[HSE06] tetragonal Ta-Rh-In compound Ta4Rh5In (space group #123), (110) surface plane, 4.1 Å film: density of states within about 0.2 eV of the Fermi level = 0.591 states/eV per atom
[HISS] rhombohedral rhodium palladium oxide (RhPdO2) (space group #166), (10-10) surface plane, 4.4 Å film: density of states within about 0.2 eV of the Fermi level = 0.197 states/eV per atom